First-principles data

KTiF₅ (space group P6₃/mmc, No. 194) by PBE => ρ_calc 1.29 g cm⁻³, formation energy with respect to competing phases 3 meV per atom, E_coh 5.00 eV per atom
MnVO₃-I by r²SCAN+U => ρ_calc 4.81 g cm⁻³
RhB (space group P6₃/mmc, No. 194), nonmagnetic calculation by r²SCAN => ρ_calc 9.02 g cm⁻³, E_coh 6.02 eV per atom, total density of states (TDOS) at E_F 0.399 per eV per atom
CuW₃Te₂I₃ (space group P-1, No. 2), nonmagnetic calculation by r²SCAN+rVV10 => ρ_calc 8.39 g cm⁻³, E_coh 4.35 eV per atom